Simulation summary

We ran DD-PBE0 on HSE06 geometries on a complex of lanthanum on the hafnium site and yttrium on the hafnium site in HfZrO$_4$ (HZO) (space group Pc, #7) (polar orthorhombic phase, Hf and Zr in alternate (001) planes, charge -1, spin 1/2, about C1 symmetry, nucleus: La with 8 O at 2.29 to 2.98 Å, part of the defect, 2.29 Å from the atom with the most spin) (remark: this charge is never the stable one) and found that its Voronoi atomic spin population ρ is 0.034 electrons. We ran PBEsol on HSE06 geometries on the rhodium interstitial in m-hafnium oxide (charge +2, spin 1/2, about Ci symmetry, nucleus: Rh with 4 O at 2.00 to 2.01 Å and 2 Hf at 2.57 Å, part of the defect and with the most spin) and found that its Voronoi atomic spin population ρ is 0.718 electrons.